Computed values

crystal	symmetry	theory	remark	result
CuSiZr	#62	r²SCAN	-	elastic constant (C44) 121 GPa; elastic constant (C55) 98.0 GPa; elastic constant (C66) 99.8 GPa
IrLa2O6Zn	#148	r²SCAN	-	elastic constant (C11) 264 GPa; elastic constant (C12) 159 GPa; elastic constant (C13) 122 GPa; elastic constant (C33) 222 GPa; elastic constant (C44) 59.8 GPa; elastic constant (C14) -3.0 GPa
tricesium monoxide	#193	r2SCAN+rVV10	elastically unstable	elastic constant (C11) 3.2 GPa; elastic constant (C12) 1.7 GPa; elastic constant (C13) 0.5 GPa; elastic constant (C33) 19.1 GPa; elastic constant (C44) -0.5 GPa
AuBa3Rh	#11	r²SCAN	-	elastic constant (C11) 32.6 GPa; elastic constant (C12) 14.5 GPa; elastic constant (C13) 15.2 GPa; elastic constant (C22) 38.2 GPa; elastic constant (C23) 16.7 GPa; elastic constant (C33) 20.8 GPa
AlC2Cr4P	#187	r²SCAN	-	elastic constant (C11) 272 GPa; elastic constant (C12) 64.3 GPa; elastic constant (C13) 85.5 GPa; elastic constant (C33) 303 GPa; elastic constant (C44) 129 GPa
La3O6Y	#206	r²SCAN	-	elastic constant (C11) 174 GPa; elastic constant (C12) 96.6 GPa; elastic constant (C44) 51.3 GPa
CdSb4Sn2Zn	#82	r2SCAN+rVV10	-	elastic constant (C11) 67.3 GPa; elastic constant (C12) 37.4 GPa; elastic constant (C13) 37.0 GPa; elastic constant (C33) 68.1 GPa; elastic constant (C44) 30.6 GPa; elastic constant (C66) 30.6 GPa
Al3NiZr	#62	r²SCAN	-	elastic constant (C11) 223 GPa; elastic constant (C12) 78.7 GPa; elastic constant (C13) 77.4 GPa; elastic constant (C22) 222 GPa; elastic constant (C23) 83.4 GPa; elastic constant (C33) 215 GPa